Computed values

We ran B2GP-PLYP-D3(BJ)//ωB97X-D3(BJ) on the gas-phase dissociative ionization e⁻ + TeMe(NiPr2) → Te(NiPr2) + CH3⁺ + 2 e⁻ (remark: not checked against measurements) and found that its thermochemical threshold at 0 K is 11.71 eV.
When the gas-phase dissociative electron attachment e⁻ + LaEt2(OH) → LaEt(OH) + C2H5⁻ is calculated with PBE0-D3(BJ)//ωB97X-D3(BJ) (remark: not checked against measurements), the thermochemical threshold at 0 K is 2.82 eV.
We ran CCSD(T)//ωB97X-D3(BJ) on the gas-phase dissociative electron attachment e⁻ + La(NH2)(OEt)2 → La(NH2)(OEt) + OEt⁻ (remark: not checked against measurements) and found that its thermochemical threshold at 0 K is 3.07 eV.
When the gas-phase dissociative electron attachment e⁻ + NbHEt4 → NbHEt3 + C2H5⁻ is calculated with B2GP-PLYP-D3(BJ)//ωB97X-D3(BJ) (remark: not checked against measurements), the thermochemical threshold at 0 K is 2.33 eV.
When the gas-phase dissociative electron attachment e⁻ + BMe2(Me-amd) → BMe(Me-amd) + CH3⁻ (Me-amd: N,N'-dimethylacetamidinato) is calculated with PBE0-D3(BJ)//ωB97X-D3(BJ) (remark: not checked against measurements), the thermochemical threshold at 0 K is 3.39 eV.
When the gas-phase dissociative electron attachment e⁻ + SiPhCl2 → SiCl2 + Ph⁻ is calculated with CCSD(T)//ωB97X-D3(BJ) (remark: not checked against measurements), the thermochemical threshold at 0 K is 1.36 eV.
When ion-pair production in the gas phase (e + TeCl(NiPr2) → Te(NiPr2)⁺ + Cl⁻ + e) is calculated with B2GP-PLYP-D3(BJ)//ωB97X-D3(BJ) (remark: not checked against measurements; a ground state's spin is unsure), the thermochemical threshold at 0 K is 6.20 eV.
When the gas-phase ion-pair formation e⁻ + MnCp(CO)(SMe2) → MnCp(CO)⁻ + Me2S⁺ + e⁻ is calculated with ωB97M-V//ωB97X-D3(BJ) (remark: not checked against measurements; spin-contaminated), the thermochemical threshold at 0 K is 8.73 eV.
We ran CCSD(T)//ωB97X-D3(BJ) on the gas-phase ion-pair formation e⁻ + InMe2(dmp) → InMe2⁻ + dmp⁺ (rearranged) + e⁻ (dmp: 3-dimethylaminopropyl) (remark: not checked against measurements) and found that its thermochemical threshold at 0 K is 6.97 eV.
When the gas-phase dissociative ionization e⁻ + YCp2H → YCpH⁺ + Cp + 2 e⁻ is calculated with r2SCAN-D4//ωB97X-D3(BJ) (remark: not checked against measurements), the thermochemical threshold at 0 K is 9.84 eV.
We ran B2GP-PLYP-D3(BJ)//ωB97X-D3(BJ) on the gas-phase dissociative electron attachment e⁻ + V(NtBu)H3 → VH3 + NtBu⁻ (remark: not checked against measurements; the double hybrid and the other functionals disagree) and found that its thermochemical threshold at 0 K is 4.97 eV.
When the gas-phase ion-pair formation e⁻ + Co(acac)(C4H6) → Co(acac)⁻ + 1,3-C4H6⁺ + e⁻ (acac: acetylacetonato, ligand: butadiene) is calculated with ωB97M-V//ωB97X-D3(BJ) (remark: not checked against measurements; spin-contaminated), the thermochemical threshold at 0 K is 10.33 eV.
We ran CCSD(T)//ωB97X-D3(BJ) on the gas-phase dissociative electron attachment e⁻ + SiMe3(StBu) → SiMe2(StBu) + CH3⁻ (remark: not checked against measurements) and found that its thermochemical threshold at 0 K is 3.76 eV.
We ran ωB97M-V//ωB97X-D3(BJ) on the gas-phase dissociative electron attachment e⁻ + ZrH(vinyl)3 → ZrH(vinyl)2 + C2H3⁻ (remark: not checked against measurements) and found that its thermochemical threshold at 0 K is 2.75 eV.
When the gas-phase dissociative ionization e⁻ + NbCl5(NMe3) → NbCl4(NMe3)⁺ + Cl + 2 e⁻ is calculated with PBE0-D3(BJ)//ωB97X-D3(BJ) (remark: not checked against measurements), the thermochemical threshold at 0 K is 9.86 eV.
We ran PBE0-D3(BJ)//ωB97X-D3(BJ) on the gas-phase dissociative electron attachment e⁻ + Cr(CO)4(PF3) → Cr(CO)4 + PF3⁻ (remark: not checked against measurements) and found that its thermochemical threshold at 0 K is 1.84 eV.